| Compound | System | Method | Remark | BH [GPa] | Hill shear modulus, GH [GPa] |
|---|---|---|---|---|---|
| barium-doped Hf₀.₅Zr₀.₅O₂ in the polar Pca2_1 phase, Ba on 3.12% of cation sites with compensating V_O on 1.56% of O sites | zero external stress, random alloy modelled by one Zr₁₆Hf₁₅BaO₆₃ SQS | DFT (r2SCAN) | not checked against measurements | 197 | 104 |
| gadolinium-doped HfO₂ in the polar Pca2_1 phase, Gd on 12.5% of cation sites with compensating V_O on 3.12% of O sites | zero external stress, random alloy modelled by one Hf₂₈Gd₄O₆₂ SQS | DFT (PBEsol) | not checked against measurements | 200 | 85 |
| Er-doped tetragonal (P42/nmc) HfO₂ with Er on 12.5% of cation sites and compensating vacancies on 3.12% of O sites | zero external stress, random alloy modelled by one Hf₂₈Er₄O₆₂ SQS | r2SCAN+rVV10 | not checked against measurements; the tetragonal cell is distorted, and is tetragonal only on average | 211 | 54 |
| monoclinic (P21/c) HfO2 with Mg on 3.12% of the cation sites and compensating vacancies on 1.56% of the O sites | stress-free, one quasi-random Hf31MgO63 cell | r2SCAN+rVV10 | not checked against measurements | 195 | 100 |
| La–Ce co-doped polar o-phase HfO₂ (Pca2_1) with La on 12.5% and Ce on 6.25% of cation sites, compensated by vacancies on 3.12% of O sites | zero external stress, random alloy modelled by one Hf₂₆La₄Ce₂O₆₂ SQS | hybrid DFT (HSE06) | not checked against measurements; the polar phase is strongly distorted | 191 | 89 |
| orthorhombic Pca2₁ HfO₂ with Zr on 50% of cation sites, the dopants ordered in consecutive neighbouring cation planes perpendicular to the polar phase's b axis | fully relaxed Hf₁₆Zr₁₆O₆₄ supercell | r2SCAN+rVV10 | not checked against measurements | 221 | 116 |
| La–Si co-doped polar o-phase HfO₂ (Pca2_1) with La on 6.25% and Si on 3.12% of cation sites, compensated by vacancies on 1.56% of O sites | zero external stress, random alloy modelled by one Hf₂₉La₂SiO₆₃ SQS | DFT (r2SCAN) | not checked against measurements; a more distorted form of the stress-free polar phase is lower | 199 | 96 |
| tetragonal (P42/nmc) ZrO2 with S on 6.25% of the anion sites | fully relaxed Zr₃₂O₆₀S₄ supercell | r2SCAN+rVV10 | not checked against measurements; the tetragonal cell is distorted, and is tetragonal only on average | 177 | 58 |
| polar o-HfO₂ co-doped with cation-site Ta (12.5%) and anion-site N (6.25%) | zero external stress, random alloy modelled by one Hf₂₈Ta₄O₆₀N₄ SQS | DFT (PBEsol) | not checked against measurements | 226 | 115 |
| polar o-HfO₂ co-doped with cation-site Al (3.12%) and anion-site F (1.56%) | zero external stress, random alloy modelled by one Hf₃₁AlO₆₃F SQS | DFT (LDA) | not checked against measurements | 230 | 116 |
| polar orthorhombic (Pca21) Hf0.5Zr0.5O2 with Gd on 6.25% of the cation sites and Ta on 6.25% of the cation sites | stress-free, one quasi-random Hf14Zr14Gd2Ta2O64 cell | hybrid DFT (HSE06) | not checked against measurements | 206 | 108 |
| polar o-HfO₂ co-doped on the cation sublattice with Y (6.25%) and Nb (6.25%) | zero external stress, random alloy modelled by one Hf₂₈Y₂Nb₂O₆₄ SQS | DFT (r2SCAN) | not checked against measurements | 211 | 112 |